DFT results

Within RPBE on rescaled PBEsol geometries, adsorbed C* on the (100) facet of titanium nitride (space group Fm-3m, No. 225) ((501) stepped surface, unreconstructed, step direction [010], terrace width 10.5 Å, one C every 8.4 Å along the step, C at the step bonding to 1 N and 1 Ti edge atoms) (remark: not checked against measurements; a single point with large forces left, so relaxing it would change the energy; the surface rearranges with the guest at the step, so a lower structure may exist) is found to have an energy relative to its best terrace site of -1.49 eV.
Within RPBE on rescaled PBEsol geometries, adsorbed Br* on the (0001) facet of ruthenium (space group P63/mmc, No. 194) (unreconstructed vicinal (01-19) surface, close-packed A-type step (square microfacet), alternating A and B steps, average terrace width 10.5 Å, one Br per 8.1 Å of step length, Br at a step site bound to 2 step-edge Ru) (remark: not checked against measurements) is found to have an energy relative to its best terrace site of -0.29 eV.
Within RPBE on rescaled PBEsol geometries, adsorbed N* on the (111) facet of aluminum (space group Fm-3m, No. 225) (N* on the hcp site in the middle of the terrace (CN = 3 to terrace Al), one adsorbate per 8.5 Å step length, non-reconstructed (332) vicinal slab, 13.1 Å terraces, close-packed B-step with a triangular microfacet) (remark: not checked against measurements) is found to have an energy relative to its best terrace site of 0.14 eV.